the reaction 2 MoO2Cl2(g) → Mo(s) + MoCl4(g) + 2 O2(g) was studied in RPBE//rev-vdW-DF2 (remark: this method missed its lab check, putting depositions too far uphill), where its reaction energy (electronic) equals 10.24 eV, its reaction free energy ΔG(T = 200 °C, p_i = 1 bar for each gas) equals 9.50 eV, its reaction free energy ΔG(T = 300 °C, p_i = 1 bar for each gas) equals 9.35 eV and its reaction free energy ΔG(T = 400 °C, p_i = 1 bar for each gas) equals 9.21 eV. Within optB88-vdW//rev-vdW-DF2, the reaction RuO4(g) + 8 N2H4(g) → Ru(s) + 8 NHNH(g) + 4 H2(g) + 4 H2O(g) (remark: this method missed its lab check, putting depositions too far uphill) is found to have a reaction energy (electronic) of 4.24 eV, a reaction free energy ΔG(T = 200 °C, p_i = 1 bar for each gas) of -1.98 eV, a reaction free energy ΔG(T = 300 °C, p_i = 1 bar for each gas) of -2.97 eV and a reaction free energy ΔG(T = 400 °C, p_i = 1 bar for each gas) of -3.96 eV. the reaction Rh(EtCp)(CO)2(g) + 2 N2O(g) → Rh(s) + cyclo[C(CHCH3)CHCHCHCH](g) + 2 CO2(g) + 1/2 H2(g) + 2 N2(g) was studied in RPBE//rev-vdW-DF2 (remark: this method missed its lab check, putting depositions too far uphill), where its reaction energy (electronic) equals -4.51 eV, its reaction free energy ΔG(T = 200 °C, p_i = 1 bar for each gas) equals -6.34 eV, its reaction free energy ΔG(T = 300 °C, p_i = 1 bar for each gas) equals -6.67 eV and its reaction free energy ΔG(T = 400 °C, p_i = 1 bar for each gas) equals -7.01 eV.